DFT results

* rhodium monosilicide (RhSi) [No. 62], interstitial B atom (B(i)), p(B2H6) = p(H2) = 1 bar, assuming no compound formation: r²SCAN (remark: not checked against measurements; beyond the dilute limit, so only a formal value) log10 of the solubility in B atoms per host atom (800 °C) -1.0
* iridium (Ir) [No. 225], interstitial B atom (B(i)), p(B2H6) = p(H2) = 1 bar, assuming no compound formation: PBEsol on rescaled r2SCAN geometries (remark: the same calculation in r2SCAN missed its lab check on heats of solution) log10 of the solubility in B atoms per host atom (100 °C) -7.7, log10 of the solubility in B atoms per host atom (400 °C) -2.1
* cobalt metal (Co) [No. 225], interstitial B atom (B(i)), FM, p(B2H6) = p(H2) = 1 bar, compound formation neglected: r2SCAN on rescaled RPBE geometries (remark: the same calculation in RPBE missed its lab check on heats of solution; this functional tends to overestimate metals' moments; beyond the dilute limit, so only a formal value) log10 of the solubility in B atoms per host atom (800 °C) -0.7